Computed values

tetragonal LaBiAl₂O₆ in P4₂/mcm, -1% equibiaxial strain in (001); r²SCAN; mean electron effective mass 0.46 m_e
rhombohedral AuSbSSe in R3m, under 3 GPa; PBEsol+D3; mean electron effective mass 0.23 m_e
tetragonal K₃NbO₈ in I-42m; PBE; mean electron effective mass 2.48 m_e
monoclinic LaY₅Al₂O₁₂ in Cm; PBE; mean electron effective mass 0.51 m_e